TiCoSi (space group P-62m, hexagonal), Ta substituting for Ti, sublattice concentration 1/9
functional: r2SCAN+SOC
density of electronic states g(E) within roughly 0.4 eV on either side of the Fermi level: 0.638 states/eV per atom

ScHfCu (space group P4/nmm, tetragonal), (100) face, thickness t = 7.8 Å
functional: rev-vdW-DF2
density of electronic states g(E) within roughly 0.2 eV on either side of the Fermi level: 1.405 states/eV per atom

MnCr3Co4Ge4 (space group C2/m, monoclinic)
functional: r2SCAN
magnetic moment: 1.2 μB per atom

CaRu2C2 (space group I4/mmm)
functional: r2SCAN
lattice parameter a: 3.789 Å
c-axis lattice parameter: 9.921 Å
density: 6.206 g/cc
average distance from each atom to its closest neighbor: 2.264 Å
minimum interatomic distance: 2.050 Å

HfZrTiSe6 (space group Cm, monoclinic)
functional: r2SCAN+rVV10
remark: doubtful: it includes the strain energy of another functional's geometry
formation energy per atom: -1.5 eV per atom

CuZn2BSe4 (space group C2, monoclinic)
functional: r2SCAN
volume per atom: 20 Å³/atom

Y3Cu2Ga9 (space group C2/m, monoclinic)
functional: HISS
density of electronic states g(E) within roughly 0.4 eV on either side of the Fermi level: 0.283 states/eV per atom

Co5Si (space group P4/mmm, tetragonal)
functional: HSE06
remark: doubtful: the cells may be in different spin or electronic states, so their differences needn't come from the stated change
density of electronic states g(E) within roughly 0.2 eV on either side of the Fermi level: 0.391 states/eV per atom
spin polarisation of the electronic states near the Fermi level: -40.97 %
largest local spin magnetic moment μ_spin: 2.093 Bohr magnetons